Calculated properties

r²SCAN+rVV10 on rescaled rev-vdW-DF2 geometries run on S in place of one Mo atom 1.2 Å below the Si-terminated hexagonal MoSi2(10-11) surface, S relaxes off the site (remark: the same calculation in rev-vdW-DF2 missed its lab check on pure metals) finished: S_Mo defect formation energy with chemical potentials from gas-phase H2S minus H2 for S and the elemental solid for Mo = 0.83 eV, energy change on moving the impurity to this site from an equivalent site 4.6 Å below the surface = -3.52 eV
BEEF-vdW on rescaled rev-vdW-DF2 geometries run on Ti_Mo in Mo(111) (site depth 2.5 Å) (remark: the same calculation in rev-vdW-DF2 missed its lab check on pure metals) finished: substitutional energy of Ti at the Mo site (μ_Ti and μ_Mo from the pure solids) = -0.62 eV, energy change on moving the impurity to this site from an equivalent site 5.2 Å below the surface = -0.06 eV